Computed values

[DFT (LDA)] wurtzite ZnO with Sc on 4.17% of the cation sites and compensating vacancies on 2.08% of the cation sites, stress-free, one quasi-random Zn45Sc2O48 cell, single domain (remark: the same calculation in r2SCAN+rVV10 missed its lab check; functionals disagree widely): piezoelectric coefficient d33 = 39.6 pm/V, d33,f with in-plane substrate clamping, along c = 20.03 pm/V
[r²SCAN+rVV10] InP(001) 2×2 surface under H coverage, reaction GaCH3(g) + H* → GaH(CH3)* (insertion in a surface bond) at a surface P atom, dimers with one H each, 1.39 nm² simulation cell: ZPE correction to the activation barrier, relative to the adsorbed state = -0.07 eV, ΔZPE of the transition state relative to the separated reactants = -0.03 eV, ZPE correction to the adsorption energy of the unreacted adsorbed state = 0.04 eV, zero-point vibrational energy (ZPVE) correction to the reaction energy of the product relative to the separated reactants = 0.05 eV
[a collision-limit estimate on PBE0-D3(BJ) with Lindemann falloff] the gas-phase reaction Al(C2H5)2(CH3) → Al(C2H5)(CH2)(CH3) + CH3 (remark: not checked against measurements): log10 of the upper-bound first-order rate constant (s⁻¹) at 300 °C under 100 Pa of N2 = -11.6
[ωB97M-V//ωB97X-D3(BJ)] electron-induced loss of a singly charged oxygen cation from gas-phase VOBr3 leaving neutral VBr3 and 2 free electrons (remark: not checked against measurements; unsure, as CCSD(T) disagrees; the double hybrid and the other functionals disagree): 0 K thermochemical limit for the reaction = 18.88 eV
[DFT-r2SCAN] amorphous indium gallium zinc oxide with an atomic ratio of In:Ga:Zn = 2:3:1, Ga atom (bonded to 5 O; 3.30 Å from the defect) at interstitial H (charge -1; as a hydroxyl; nearest metals Zn at 2.5 Å, Ga at 2.6 Å, In at 2.8 Å, In at 2.9 Å and In at 3.0 Å) (remark: such values missed their lab check; a learned potential made the glass; metals trap two of the electrons, and in HSE06 such forms are almost never as stable as charge +1; includes a lasting rearrangement of the glass): ⁷¹Ga quadrupole coupling C_Q (eQV_zz/h) = 17.2 MHz, electric-field-gradient (EFG) asymmetry η = 0.39
[DFT (LDA)] ZrO2:Ca (Pca2₁, 3.12% cation-site substitution, 1.56% of O sites vacant for charge balance), uniform switching with polar-spacer interchange, (001) film, ε_biax = 0%, one quasirandom Zr31CaO63 cell (remark: the same calculation in r2SCAN+rVV10 missed its lab check; real films switch at far lower fields): theoretical intrinsic coercivity from the steepest slope of the polarization-reversal path, forward = 7.5 MV/cm, intrinsic coercive field for backward switching, from the steepest slope of the energy path = 6.7 MV/cm
[DFT-PBEsol] Al3Hf (I4/mmm), Hf on Al's site paired with one Al vacancy, D022 structure (remark: not checked against measurements; its lowest form is Hf vacancy plus 2 × Hf on Al's site): binding energy Eb for Hf vacancy and 2 × Hf on Al's site (energy released on pairing) = 1.46 eV
[r²SCAN+rVV10] Gd-doped layered hexagonal AlN (16.7% of cation sites, layers held flat), εxx = εyy = -1% referred to the wurtzite phase's (0001) plane, one SQS realization, Al40Gd8N48: volume per cation site = 21.57 Å³, c-to-a ratio = 1.527, average in-plane normal stress, (σ1 + σ2)/2, tension positive = -27.4 GPa
[ωB97M-V//r²SCAN+rVV10] InMe3 adsorbed on GaN(0001), with OH on three in four of the top Ga atoms and H2O on the rest, molecularly adsorbed at 0.95 per nm² (remark: not checked against measurements; the slab has an unscreened polarization field; the surface is metastable, as it has a lower form; a bond of the surface opens): Ead (negative values indicate attraction to the surface) = -0.92 eV
[harmonic transition-state theory on optB88-vdW//rev-vdW-DF2] Al(CH3)2* + TiCl4* -> Al(CH3)2Cl* + TiCl3* on γ-TiAl(110) with Al termination (remark: the same calculation in rev-vdW-DF2 missed its lab check on barriers; only an estimate, as no saddle converged): base-10 logarithm of the per-site forward rate constant in s⁻¹ at 200 °C and unit coverages = 7.9, base-10 logarithm of the per-site forward rate constant in s⁻¹ at 300 °C and unit coverages = 8.6, base-10 logarithm of the per-site forward rate constant in s⁻¹ at 400 °C and unit coverages = 9.1, log10 of the reverse rate coefficient in s⁻¹ per surface site at 300 °C, for unit coverages of the reacting species = 9.7
[ωB97M-V//ωB97X-D3(BJ)] gas-phase dissociative electron attachment e⁻ + SeCl(OiPr) → Se(OiPr) + Cl⁻ (remark: not checked against measurements): 0 K thermochemical limit for the reaction = -0.96 eV
[RPBE ΔSCF on r²SCAN+rVV10 geometries] CoSi2(111) (bare, Si-Co-Si termination), surface Co atom (bonded to 7 Si, and to Hf of the adsorbate; 0.6 Å below the adsorbate-free surface's top heavy atom; one of 3 alike) beside intact adsorbed Hf(NMe2)4, θ = 0.91 nm⁻² (remark: its lab check passed, but had no case like this): Co 2p3/2 relative binding energy (substrate line set to zero) = -0.16 eV
[HSE06 on r²SCAN geometries] amorphous Ga2O3, O atom (bonded to 3 Ga at 1.85 to 1.90 Å), defect-free, quenched sample 4 (remark: such values missed their lab check; a learned potential made the glass): nuclear quadrupole coupling constant C_Q of ¹⁷O = 6.17 MHz
[RPBE//r²SCAN+rVV10] hydroxylated monoclinic ZrO2(-111), with 4.5 bridging OH per nm², after adsorbing 1.5 HF per nm², removal of one surface atom as H2O(g), 1.33 nm² cell (remark: not checked against measurements; a rebuilt layer, which a real surface needn't reach; an upper bound): lowest removal energy found among the sites, with any ligands supplied by the surface = 0.68 eV
[rev-vdW-DF2] MoO2Br adsorbate on Mo(110) (remark: some starts fell apart, so it may be short-lived): ΔE_ZPE upon adsorption = 0.01 eV, net Bader charge of the adsorbate = -1.94 e, ΔΦ upon adsorption (1 adsorbate per 1.12 nm²) = -0.29 eV, highest adsorbate normal-mode frequency (harmonic approximation) = 435 cm-1
[transition-state theory on optB88-vdW//r²SCAN+rVV10] non-crystalline SiO2 with 4.1 surface OH groups per square nanometer, reaction O-H* + HfCp(NMe2)3 → O-Hf(C5H5)(NMe2)2* + HNMe2 (HfCp(NMe2)3 = (cyclopentadienyl)tris(dimethylamido)hafnium) at a full inhibitor layer of 2,2,6,6-tetramethyl-3,5-heptanedione (enol) (bound by Hthd + OH* → C11H19O2* + H2O; 1.4 per nm²), 1.45 nm² supercell, gas pressure 10 Pa (remark: not checked against measurements; one patch of a glass that a learned potential made; the reference layer relaxed to a lower form; the slab has a lower form; with estimated vibrations): log10 of net reaction events per site per second at 150 °C, disregarding competing reactions = -8.9, log10 of net reaction events per site per second at 250 °C, disregarding competing reactions = -8.3, log10 of net reaction events per site per second at 350 °C, disregarding competing reactions = -7.8
[TASK on r²SCAN geometries] InGaZnO4 (R3m) with Tl on 6.25% of the In sites (7.7×10²⁰ cm⁻³), crystal with Ga and Zn in separate layers, periodic array of neutral dopants, at the undoped r2SCAN lattice, no spin-orbit coupling (remark: the same calculation in HSE06 missed its lab check): calculated dopant-induced band-gap change ΔEg between host-derived band edges = -0.141 eV
[RPBE//rev-vdW-DF2] reaction TaCp(CO)4(g) + 2 SiHCl3(g) + 9/2 H2(g) → TaSi2(s) + 5/2 C2H4(g) + 4 CO(g) + 6 HCl(g) (remark: this method missed its lab check, putting depositions too far uphill): ΔEel for the reaction = 5.86 eV, Gibbs free energy of reaction at 200 °C and 1 bar partial pressure of each gas = 2.17 eV, Gibbs free energy of reaction at 300 °C and 1 bar partial pressure of each gas = 1.38 eV, Gibbs free energy of reaction at 400 °C and 1 bar partial pressure of each gas = 0.62 eV
[PBE0-D3(BJ)] gaseous CH3CHCO: molecular dipole = 1.89 D, highest occupied molecular orbital energy = -6.61 eV, calculated energy gap between the HOMO and LUMO = 5.72 eV, vibrational zero-point energy = 160.6 kJ/mol, standard absolute entropy, 298 K = 285 J/(mol K)
[r²SCAN+rVV10] isolated slab with 6 metal-atom layers built from bulk ferroelectric Pca21 HfO2 in the (001) orientation, polar c axis, 1×2 cell, 2 OH⁻ on the P+ face, 2 H⁺ on the P− face and 1 Ce_Hf per 52 Å², Ce in the P− surface cation layer (remark: not checked against measurements; sensitive to the arrangement of H; the k-mesh can miss a band edge): ionization potential E_vac − E_VBM at the positively polarized surface = 6.85 eV, ionisation energy at the polarisation's negative face = 6.32 eV, EA (positive polar face) = 4.83 eV, depth of the conduction band minimum below the vacuum level of the negative polar face = 4.29 eV, calculated electronic band gap (counting any surface states) = 2.03 eV
[ωB97M-V/SMD//B3LYP-D4] second transition state (TS2) in the mechanism by which HBr cleaves the Hf–O bond of Hf(OH)3-OHf(OH)3 (a cluster representing HfO2) in water, 3 further explicit waters, etchant at 1 mol/L, its parts already together, a path on which the metal first binds the new group; at this point: Hf-O breaks: WBI of the Hf–O bond to the leaving group = 0.06, intrinsic atomic orbital (IAO) charge on the Hf center = 1.67 e, IAO partial charge of the leaving oxygen atom = -0.83 e
[PBE0-D3(BJ)] gaseous SiCl2(NH3): d(Si-Cl), centre to ligand = 2.146 Å, d(Si-N), centre to ligand = 2.035 Å, IAO partial charge of the central Si atom = 0.50 e, Bader charge of the central Si atom = 1.52 e
[transition-state theory on r²SCAN+rVV10] bare C54-TiSi2(001), reaction [C5H4N]* + Ru(tmm)(CO)3 → [C5H4N]Ru(tmm)(CO)2* + CO (Ru(tmm)(CO)3 = tricarbonyl(trimethylenemethane)ruthenium) at a full inhibitor layer of pyridine (bound by pyridine → C5H4N* + H*; 3.8 per nm²), 1.57 nm² cell, gas at 10 Pa (remark: not checked against measurements; from a constrained structure, not a true saddle; the slab has a lower form; with estimated vibrations): log10(ν / s⁻¹) of the reaction out of the adsorbed state at 250 °C = 11.4, lg(k/s⁻¹) for the reaction starting from the adsorbed state, 250 °C = -29.4
[r²SCAN+rVV10] otherwise clean Si0.5Ge0.5(001)-(2×1) coherently strained to Si (−2.0% strain), reaction SiCl2* → SiCl* + Cl* (decomposition of an adsorbed fragment; the group's Cl moves to a surface Ge atom that is bonded to its site) bridging neighbouring atoms of two dimers in one row (Si and Si), 2.36 nm² slab cell (remark: not checked against measurements; one random arrangement of the alloy; the reference surface relaxed to a lower form): reaction energy (ΔE_rxn) = 0.17 eV
[DFT-r2SCAN] amorphous In-Ga oxide (In:Ga = 3:1), O atom (bonded to 3 In and 1 Ga; 2.88 Å from the defect) at an O vacancy (charge 0; the missing O was bonded to 1 In and 2 Ga; nearest metals Ga at 1.6 Å, Ga at 1.9 Å, In at 2.0 Å, Ga at 3.2 Å and In at 3.2 Å) (remark: not checked against measurements; a learned potential made the glass; with the core hole its sign may differ): initial-state contribution to the O 1s binding energy shift from the average over O atoms in the defect-free film = 0.55 eV, O 1s binding energy shift in the initial-state approximation, relative to the same atom without the defect = -0.17 eV
[ωB97M-V//PBE0-D3(BJ)] gas-phase reaction [Zn(OSiMe3)2]2 → 2 Zn(OSiMe3)2 (remark: not checked against measurements): enthalpy change of dissociation at 298 K = 166.2 kJ/mol, Gibbs free energy change of the reaction at 298 K and 1 bar = 97 kJ/mol, Gibbs free energy change of the reaction at 500 K and 1 bar = 46 kJ/mol, Gibbs free energy change of the reaction at 700 K and 1 bar = -4 kJ/mol
[DFT (LDA)] Ge-substituted Pca2₁ Hf0.5Zr0.5O2, 18.8% of cation sites, zero stress, one Hf13Zr13Ge6O64 special quasirandom structure (SQS) (remark: not checked against measurements): average high-frequency dielectric constant ε∞ = 5.21
[PBE0-D3(BJ)] gaseous TaCl3 (remark: a ground state's spin is unsure): molecular dipole = 0.36 D, highest occupied molecular orbital energy = -5.91 eV, calculated energy gap between the HOMO and LUMO = 3.30 eV, vibrational zero-point energy = 8.3 kJ/mol, standard absolute entropy, 298 K = 343 J/(mol K)
[ωB97M-V//ωB97X-D3(BJ)] gaseous FeO2, name: iron dioxide (remark: a ground state's spin is unsure): E(anion//anion) − E(anion//neutral) = -0.30 eV
[ωB97M-V//r²SCAN+rVV10] EtOH adsorbed on fluorinated rutile SnO2(110), with 4.7 terminal F and 4.7 bridging F per nm², molecularly adsorbed at 0.78 per nm² (remark: not checked against measurements; depends on the slab's thickness): Ead (negative values indicate attraction to the surface) = -0.93 eV
[ωB97M-V/C-PCM//B3LYP-D4] Si–N bond-breaking reaction of Si(NH2)3-NH2 (a cluster representing silicon nitride) with F⁻ and NH4⁺ in water, 3 additional explicit water molecules, 1 M preassociated etchant, associative pathway (remark: this method missed its lab check; the change with temperature is unreliable; ωB97M-V's Si-N barriers are far below those from measured etch rates): log10(k_Eyring/s⁻¹) per bond at 80 °C with 1 mol/L pre-associated etchant = 4.6
[rev-vdW-DF2] elementary step CHCH(CH)O* + * → CHCH(C)O* + H* on Ir(211) (remark: this method missed its lab check): transition-state energy relative to the adsorbed reactant = 0.75 eV